DFT results

ordered In0.75Al0.125Ga0.125P (space group Amm2) / MACE-MPA-0 (machine-learned potential) / bulk modulus: 74 GPa